Computed values

| crystal | case | method | remark | bond length F-Ge (at the defect, 64-site cell, one k-point) [Å] | mean distance from S to 3 Ge neighbours (for the defect's S, 64-site cell, one k-point) [Å] |
|---|---|---|---|---|---|
| Ge | sulfur-fluorine pair (S_Ge–F_i), at the measured lattice, charge +1, C3v symmetry | DFT-HSE06 | the cell may be too small | 1.887 | 2.444 |